{"compound": "GaN", "system": "complex of Ga-site In and Be at an interstitial site, charge +2, atom: Be with 3 N at 1.63 to 1.67 Å and 5 Ga at 2.24 to 2.57 Å, part of the defect", "method": "r²SCAN ΔSCF", "remark": "such values missed their lab check, which had only other elements; functionals differ on Be's initial-state shifts", "initial-state Be 1s binding-energy shift with respect to the Be_Ga defect with charge -1 [eV]": 2.57, "final-state relaxation contribution to the Be 1s BE shift (reference: Be on the Ga sublattice at charge -1) [eV]": 0.00}